Simulation summary

initially bare Ge(100), with buckled dimers (p(2×2)), after adsorbing 7.8 I per nm², removal of one surface atom as GeI2(g), 1.28 nm² cell / rev-vdW-DF2//r2SCAN+rVV10 (remark: not checked against measurements; a rebuilt layer, which a real surface needn't reach; an upper bound) / removal energy of the most easily removed site found, with surface species providing any ligands: 0.72 eV